Calculated properties

[DFT (r2SCAN)] ordered RuGa0.5Al0.5 [Fm-3m]: aluminum 3p occupation number per atom = 1.9, band center ε_3p − EF of occupied Al states = -3.83 eV
[DFT (r2SCAN)] Y2MgPd [P4/mmm]: plasma frequency ωp = 3.89 eV, root-mean-square Fermi velocity = 4.96 ×10⁵ m/s, interconnect figure of merit ρλ = 16.7 ×10⁻¹⁶ Ω m², lowest Drude plasma frequency = 3.24 eV, maximum plasma energy ħω_p = 4.17 eV, resistivity–mean free path product along the best axis = 14.9 ×10⁻¹⁶ Ω m²